We ran rev-vdW-DF2 on the band of the Si-O stretch of OH bonded to Si (mixed with the bend of OH bonded to Si; motion of the slab's own bonds; the lower in wavenumber of 2 such; one mode per cell) at the reacting site before the step O-MoCl4* + SiH4 → O-MoHCl3* + SiH3Cl (earlier: MoCl5 binds at O-H and loses Cl as HCl) on OH-terminated α-cristobalite SiO<sub>2</sub>(101) with 4.9 single Si-OH groups per nm² (cell area 1.6 nm²) and found that its average length of the stretching bonds is 1.638 Å.